PBE0-D3(BJ)//ωB97X-D3(BJ) gives the gas-phase dissociative ionization e⁻ + GaCl(OMe) → Ga(OMe)⁺ + Cl + 2 e⁻ (remark: not checked against measurements) an Eth (thermochemical, 0 K) of 11.07 eV.
B2GP-PLYP-D3(BJ)//ωB97X-D3(BJ) predicts that electron-impact production of F⁺ from gaseous SrF with neutral Sr and 2 free electrons in the final state (remark: not checked against measurements) has an Eth (thermochemical, 0 K) of 22.85 eV.
ωB97M-V//ωB97X-D3(BJ) predicts that the gas-phase dissociative electron attachment e⁻ + MoOBr2 → MoOBr + Br⁻ (remark: not checked against measurements) has an Eth (thermochemical, 0 K) of 0.50 eV.
ωB97M-V//ωB97X-D3(BJ) gives the ionizing electron–C2H5Cl collision in the gas phase that yields the CH2Cl cation, a neutral CH3 fragment and 2 free electrons (parent molecule: chloroethane) an Eth (thermochemical, 0 K) of 12.45 eV.
r2SCAN-D4//ωB97X-D3(BJ) gives the gas-phase electron-impact dissociative ionization Cr(PF3)2 + e⁻ → PF3⁺ + Cr(PF3) + 2e⁻ (remark: not checked against measurements) an Eth (thermochemical, 0 K) of 11.49 eV.
PBE0-D3(BJ)//ωB97X-D3(BJ) predicts that electron-impact production of F⁺ from gaseous MoF with neutral Mo and 2 free electrons in the final state (remark: not checked against measurements) has an Eth (thermochemical, 0 K) of 22.10 eV.
ωB97M-V//ωB97X-D3(BJ) gives the gas-phase dissociative ionization e⁻ + GaCl(NMe2) → GaCl⁺ + NMe2 + 2 e⁻ (remark: not checked against measurements) an Eth (thermochemical, 0 K) of 10.66 eV.
ωB97M-V//ωB97X-D3(BJ) gives the gas-phase ion-pair formation e⁻ + ZrF(NMe2) → Zr(NMe2)⁺ (rearranged) + F⁻ + e⁻ (remark: not checked against measurements; a ground state's spin is unsure) an Eth (thermochemical, 0 K) of 9.01 eV.